First-principles data

formula	symmetry	functional	result
AlGaMgTe<sub>3</sub>Se	P1	HSE06	electronic contribution to the dielectric constant 6.56; optical index n 2.56; optical anisotropy Δn 0.075; sub-bandgap reflectance 0.192; electronic polarizability α<sub>e</sub> 32.8 Å³ per formula unit
GaCuSeS	Cc	r2SCAN	electronic contribution to the dielectric constant 8.35; ε<sub>ionic</sub> 2.42; optical index n 2.89; optical anisotropy Δn 0.045; sub-bandgap reflectance 0.236; electronic polarizability α<sub>e</sub> 13.7 Å³ per formula unit